Calculated properties

Q: What does mBEEF give for a neutral Al antisite on the Sn site (AlSn) in rhombohedral Al2CdO6Sn (space group R3) (40-atom cell)?
A: The net spin magnetic moment per cell is 1 μB and the maximum atom-resolved spin moment is 0.083 μB.

Q: What does HLE16 give for Pa at the U position (PaU) in rhombohedral AgBa3S6U (space group R-3c) (1 in 4)?
A: The net spin magnetic moment per cell is 2.997 μB and the maximum atom-resolved spin moment is 1.945 μB.

Q: What does mBJ give for F at the O position (FO) in trigonal O6RuSrTe (space group P312) (1 in 18)?
A: The net spin magnetic moment per cell is 5 μB and the maximum atom-resolved spin moment is 1.439 μB.

Task: estimate the PBEsol+D3 result for a neutral Ga monovacancy (VGa) in monoclinic ordered NaGaS0.5Se1.5 (space group C2) (48-atom cell).
Answer: net spin magnetic moment per cell 1 μB and maximum atom-resolved spin moment 0.339 μB